First-principles data

TaCo2B4 (#71)
functional: r2SCAN
cell volume per atom: 8 Å³ per atom

BaPtSi (#198)
functional: r2SCAN
cell volume per atom: 25 Å³ per atom

PbSiGe6 (#82), (110) biaxial strain, ε = -1.5%
functional: GFN1-xTB (tight binding)
cell volume per atom: 25 Å³ per atom

AgPbSeF (#129), (001) biaxial strain, ε = -2%
functional: HSE06
cell volume per atom: 20 Å³ per atom